Calculated properties

* perovskite lanthanum rhodium oxide: r²SCAN r2SCAN coherence fraction κ<sub>C</sub>/(κ<sub>P</sub> + κ<sub>C</sub>) at room temperature 6 %, mean relative phonon linewidth at room temperature (r2SCAN) 2.1 %, lattice contribution to the thermal conductivity at room temperature, maximized over direction (Boltzmann equation, r2SCAN functional) 6.41 W/m-K, phonon mean-free-path at a normalised accumulated thermal conductivity of 0.5 at room temperature (Peierls–Boltzmann equation, r²SCAN) 30.5 nm, mean κ<sub>lat</sub> at room temperature with no phonon–isotope scattering (r2SCAN phonon BTE) 6.16 W/m-K, four-phonon contribution to the total scattering rate of heat-carrying phonons at room temperature (BTE, r2SCAN) 7 %
* CdSb-type zinc monoantimonide: r²SCAN r2SCAN coherence fraction κ<sub>C</sub>/(κ<sub>P</sub> + κ<sub>C</sub>) at room temperature 6 %, mean relative phonon linewidth at room temperature (r2SCAN) 4.6 %, lattice contribution to the thermal conductivity at room temperature, maximized over direction (Boltzmann equation, r2SCAN functional) 2.74 W/m-K, phonon mean-free-path at a normalised accumulated thermal conductivity of 0.5 at room temperature (Peierls–Boltzmann equation, r²SCAN) 102.8 nm, mean κ<sub>lat</sub> at room temperature with no phonon–isotope scattering (r2SCAN phonon BTE) 2.55 W/m-K, four-phonon contribution to the total scattering rate of heat-carrying phonons at room temperature (BTE, r2SCAN) 9 %
* AlF<sub>6</sub>LiYb (P-31c): r²SCAN r2SCAN coherence fraction κ<sub>C</sub>/(κ<sub>P</sub> + κ<sub>C</sub>) at room temperature 12 %, lattice thermal conductivity anisotropy ratio κ<sub>max</sub>/κ<sub>min</sub> at room temperature (BTE, r2SCAN) 1.19, lowest directional κ<sub>L</sub> at room temperature (r2SCAN, phonon BTE) 2.55 W/m-K, mean relative phonon linewidth at room temperature (r2SCAN) 5.0 %, lattice contribution to the thermal conductivity at room temperature, maximized over direction (Boltzmann equation, r2SCAN functional) 3.03 W/m-K, phonon mean-free-path at a normalised accumulated thermal conductivity of 0.5 at room temperature (Peierls–Boltzmann equation, r²SCAN) 20.8 nm
* hexagonal trilithium antimonide: r²SCAN r2SCAN coherence fraction κ<sub>C</sub>/(κ<sub>P</sub> + κ<sub>C</sub>) at room temperature 7 %, lattice thermal conductivity anisotropy ratio κ<sub>max</sub>/κ<sub>min</sub> at room temperature (BTE, r2SCAN) 1.08, lowest directional κ<sub>L</sub> at room temperature (r2SCAN, phonon BTE) 2.71 W/m-K, mean relative phonon linewidth at room temperature (r2SCAN) 6.9 %, lattice contribution to the thermal conductivity at room temperature, maximized over direction (Boltzmann equation, r2SCAN functional) 2.93 W/m-K, phonon mean-free-path at a normalised accumulated thermal conductivity of 0.5 at room temperature (Peierls–Boltzmann equation, r²SCAN) 17.8 nm
* BaClN<sub>3</sub> (P2<sub>1</sub>/m): r²SCAN r2SCAN coherence fraction κ<sub>C</sub>/(κ<sub>P</sub> + κ<sub>C</sub>) at room temperature 12 %, lattice thermal conductivity anisotropy ratio κ<sub>max</sub>/κ<sub>min</sub> at room temperature (BTE, r2SCAN) 1.65, lowest directional κ<sub>L</sub> at room temperature (r2SCAN, phonon BTE) 1.38 W/m-K, mean relative phonon linewidth at room temperature (r2SCAN) 5.7 %, lattice contribution to the thermal conductivity at room temperature, maximized over direction (Boltzmann equation, r2SCAN functional) 2.28 W/m-K, phonon mean-free-path at a normalised accumulated thermal conductivity of 0.5 at room temperature (Peierls–Boltzmann equation, r²SCAN) 13.0 nm
* Sr2InTaO6 (P21/c): r²SCAN r2SCAN coherence fraction κ<sub>C</sub>/(κ<sub>P</sub> + κ<sub>C</sub>) at room temperature 13 %, mean relative phonon linewidth at room temperature (r2SCAN) 2.8 %, lattice contribution to the thermal conductivity at room temperature, maximized over direction (Boltzmann equation, r2SCAN functional) 4.20 W/m-K, phonon mean-free-path at a normalised accumulated thermal conductivity of 0.5 at room temperature (Peierls–Boltzmann equation, r²SCAN) 26.4 nm, mean κ<sub>lat</sub> at room temperature with no phonon–isotope scattering (r2SCAN phonon BTE) 4.05 W/m-K, four-phonon contribution to the total scattering rate of heat-carrying phonons at room temperature (BTE, r2SCAN) 9 %